Calculated properties

Measurements on Nd2O3 (P-3m1) find a static permittivity of 14.3. Within DFT (r2SCAN), Nd₂O₃ in P-3m1 is found to have a static permittivity of 20.4.
Within DFT (r2SCAN), BaSr₂F₆ in I4/mmm is found to have a static permittivity of 7.1.
K5Te3 in I4/m was studied in r²SCAN and r²SCAN+rVV10, where its static permittivity equals 8.2.
Within r²SCAN+U and HSE06, Ba₄Mn₃HfO₁₂ in R-3m is found to have a static permittivity of 21.5.
Within r²SCAN and r²SCAN+rVV10, Ag₆TaVSe₈ in P-4m2 is found to have a static permittivity of 6.2.
SrAl₂(P₂O₇)₂ in P-1 was studied in DFT (r2SCAN), where its static permittivity equals 8.8.
CaLaCrVO₆ in Pc was studied in r²SCAN+U and HSE06, where its static permittivity equals 27.2.
Within DFT (r2SCAN), NdBi₂O₄Cl in P4/mmm is found to have a static permittivity of 30.2.
ZnTi(SO4)3 in R3c was studied in DFT (r2SCAN), where its static permittivity equals 13.2.
Within DFT (r2SCAN), tetragonal ZrOS in P4/nmm is found to have a static permittivity of 21.8.
In experiments on In2Te3 (F-43m), the static permittivity is 16 (298 K). In₂Te₃ in Cc was studied in r²SCAN and r²SCAN+rVV10, where its static permittivity equals 13.0.
K2Hg3Ge2S8 in C2 was studied in r²SCAN and r²SCAN+rVV10, where its static permittivity equals 9.7.
Within r²SCAN+U and HSE06, MgFeGaO₄ in Imma is found to have a static permittivity of 11.6.
Within DFT (r2SCAN), LiTbO₂ in Pnma is found to have a static permittivity of 14.7.
Ni₂Te₃O₈ in C2/c was studied in r²SCAN+U and PBEsol+U, where its static permittivity equals 15.8.
MgZn2WN4 in I-42m was studied in DFT (r2SCAN), where its static permittivity equals 11.4.
Within DFT (r2SCAN), TaVO₅ in P2₁/c is found to have a static permittivity of 31.7.
Y4CuO7 in C2/m was studied in r²SCAN and HSE06, where its static permittivity equals 19.5.
WOCl4 in I4 was studied in r²SCAN and r²SCAN+rVV10, where its static permittivity equals 6.0.
LiZn(SO₄)F in Pnma was studied in DFT (r2SCAN), where its static permittivity equals 8.1.
Within r²SCAN and r²SCAN+rVV10, Ba₄OCl₆ in P6₃mc is found to have a static permittivity of 7.7.
LaYV₂O₈ in I-4m2 was studied in DFT (r2SCAN), where its static permittivity equals 12.0.
Within r²SCAN+rVV10 and HSE06, RbCeS₂ in R-3m is found to have a static permittivity of 10.7.
La₂CoTi₃O₁₀ in I-4m2 was studied in r²SCAN+U and HSE06, where its static permittivity equals 58.8.